Task: estimate the r²SCAN on r²SCAN+rVV10 geometries result for an F atom (in F5Mo; bonded to Mo, and to Y of the surface) of reacted MoF6 (split into F5Mo (on O and Y) and F (on Y)) on (111)-oriented bixbyite Y2O3 with a bare surface (θ = 0.52 nm⁻²) (remark: other products may be lower; less sure, as electrons probably drifted into a level that the hole pulls down).
Answer: Bader charge on F in the core-hole state, including the charge of the hole 0.01 e and Bader electrons gained by the adsorbate upon core-hole creation (overestimates the charge transfer) 0.33